RPBE//r2SCAN+rVV10 predicts that the reaction Al* + 3 F* + 3 Sn(acac)2(g) → Al vacancy + Al(acac)3(g) + 3 SnF(acac)(g) at a top Al atom (originally bonded to 5 F) on a-AlF3 (1.39 nm² slab cell) (remark: r2SCAN+rVV10 missed its lab check on which materials etch; one site of one small amorphous model) has an overall reaction energy per atom removed of 0.52 eV. r2SCAN+rVV10 predicts that the reaction Al* + 3 HCl(g) + 2 PMe3(g) → Al vacancy holding 3 H + AlCl3(PMe3)2(g) at a top Al atom (originally bonded to 3 O) on bare α-Al2O3(0001) (1.37 nm² cell) (remark: not checked against measurements) has an overall reaction energy per atom removed of -3.90 eV. r2SCAN+rVV10 predicts that the reaction Zr* + 4 F* + 3 CH4(g) → Zr vacancy + ZrF(CH3)3(g) + 3 HF(g) at a top Zr atom (originally bonded to 6 F) on β-ZrF4 (100) facet (1.54 nm² slab cell) (remark: this method missed its lab check on which materials etch) has an overall reaction energy per atom removed of 10.89 eV.